Relaxed structures from a DFT study of the gas-phase reaction Ru(C2H5)Cp(CO)2 + Si(OH)2(OSiH3)2 → Ru(OSi(OH)(OSiH3)2)Cp(CO)2 + C2H6; second reactant: a molecular model of a geminal silanol, surface modeled: silica

They can include metastable forms and fragments. Learned potentials proposed many of the starting structures.

A free molecule (7 C, 12 H, 6 O, 1 Ru and 3 Si atoms, singlet), relaxed in ωB97X-D3(BJ):
29
pbc="F F F"
Ru 1.472 0.496 0.52
C 0.361 2.1 1.644
H -0.593 2.465 1.265
C 0.512 0.947 2.47
H -0.299 0.363 2.901
C 1.925 0.736 2.652
H 2.384 -0.051 3.251
C 2.624 1.735 1.92
H 3.706 1.857 1.874
C 1.642 2.592 1.293
H 1.848 3.463 0.673
C 1.596 -1.384 0.559
O 1.7 -2.518 0.636
C 2.676 0.606 -0.941
O 3.427 0.704 -1.793
O -0.056 0.413 -0.858
Si -1.474 -0.182 -0.474
O -2.26 0.795 0.601
H -3.144 0.508 0.847
O -1.424 -1.679 0.21
Si -1.617 -3.163 -0.461
H -3.051 -3.43 -0.747
H -1.123 -4.172 0.509
H -0.843 -3.278 -1.725
O -2.381 -0.342 -1.835
Si -1.978 0.027 -3.385
H -0.804 -0.764 -3.834
H -1.682 1.474 -3.534
H -3.145 -0.317 -4.238

The reactants' complex (9 C, 18 H, 6 O, 1 Ru and 3 Si atoms, singlet), relaxed in ωB97X-D3(BJ):
37
pbc="F F F"
Ru -0.962 -0.432 -1.354
C 1.076 -0.386 -2.006
H 1.416 0.648 -2.179
H 1.715 -0.775 -1.196
C 1.33 -1.217 -3.263
H 1.035 -2.27 -3.131
H 0.773 -0.832 -4.133
H 2.401 -1.212 -3.536
C -0.631 -2.575 -0.723
H 0.349 -3.046 -0.788
C -1.126 -1.845 0.393
H -0.624 -1.704 1.348
C -2.447 -1.378 0.061
H -3.098 -0.798 0.712
C -2.743 -1.804 -1.257
H -3.669 -1.613 -1.799
C -1.609 -2.539 -1.757
H -1.534 -3.022 -2.73
C -1.35 0.423 -2.967
O -1.599 0.931 -3.963
C -0.706 1.212 -0.52
O -0.567 2.223 0.007
O 1.717 -0.4 1.423
H 1.207 -0.375 0.603
Si 1.278 0.62 2.619
O 2.064 0.176 3.974
H 2.073 -0.76 4.192
O 1.677 2.158 2.327
Si 2.442 3.075 1.202
H 1.684 4.337 1.024
H 2.517 2.347 -0.091
H 3.817 3.385 1.668
O -0.34 0.532 2.801
Si -1.596 1.518 3.177
H -1.209 2.945 3.07
H -2.052 1.224 4.559
H -2.708 1.229 2.235
